First-principles data

Task: estimate the r2SCAN + transition-state theory with a kT/h prefactor result for a Si dangling bond (backed by two Si and one Ge, a model of the Pb1 centre) near the interface of SiO2/Si0.75Ge0.25(001) strained to Si (1.0 Å into the Si0.75Ge0.25 from interface 1, total charge 0, reaction: Si-Cl + H2O → Si-OH + HCl) (remark: one path at one site in one model; an end point may not be fully relaxed; not checked against measurements).
Answer: log10 of the ZPE-corrected forward rate constant in s⁻¹ at 125 °C -2.1, log10 of the ZPE-corrected forward rate constant in s⁻¹ at 400 °C 4.3, log10(k_reverse [s⁻¹]) at 125 °C, incl. ZPE 3.1 and log10(k_reverse [s⁻¹]) at 400 °C, incl. ZPE 7.3